First-principles data

- alpha-tungsten monoboride (I4_1/amd, No. 141): r²SCAN + Boltzmann transport with electron-phonon scattering (remark: this method missed its lab check) a-axis phonon-limited resistivity at 295 K 13.3 uOhm cm, ρc(295 K), phonon-limited 18.3 uOhm cm, phonon-limited electrical resistivity at 295 K from the direction-averaged conductivity 14.6 uOhm cm, λ_mfp at 295 K, from ρλ/ρe-ph 7.22 nm
- cyclo[CH2CH2CH2CH2CH2] adsorbate on Al-terminated CuAl2(001) in the θ phase: r²SCAN+rVV10//rev-vdW-DF2 (remark: the same calculation in rev-vdW-DF2 missed its lab check on binding energies) ΔG_ads (harmonic approximation, 200 °C, 10 Pa) 0.74 eV, ΔG_ads (harmonic approximation, 300 °C, 10 Pa) 0.96 eV, ΔG_ads (harmonic approximation, 400 °C, 10 Pa) 1.18 eV
- Σ = 9 (771)_1/(-5-57)_2 asymmetrical tilt boundary about [1-10] in f.c.c. aluminum: DFT (PBEsol) (remark: not checked against measurements) separation work 1.70 J m-2
- t-phase (P42/nmc) ZrO2 with Ge dopants on 12.5% of cation sites filling adjacent cation planes in turn, planes normal to c in the polar phase, stress-free, Zr28Ge4O64 cell: HSE06 hybrid DFT (remark: the same calculation in r2SCAN+rVV10 missed its lab check; the tetragonal cell is distorted, and is tetragonal only on average) mean strain-clamped static permittivity, electronic plus ionic 35.1, minimum principal value of the static relative permittivity tensor at fixed strain 18.8, intermediate principal low-frequency dielectric constant at constant strain, ionic plus electronic 39.9, largest principal static dielectric constant at fixed strain 46.7